compound  case  functional  remark  core-level Pd 3d5/2 binding energy (from the Fermi level, calibrated to one measured line) [eV]  core-level Pd 3d5/2 binding-energy shift (relative to the substrate's own line) [eV]
bare Pd(111)  surface Pd atom (bonded to H and 9 Pd, and to Si of the adsorbate; 0.1 Å above the adsorbate-free surface's top heavy atom) beside reacted SiH(NMe2)3 (split into C6H18N3Si (on Pd) and H (on Pd)), coverage 0.95 per nm²  PBEsol ΔSCF on r2SCAN+rVV10 geometries  its lab check passed, but had no case like this; other products may be lower  335.96  0.88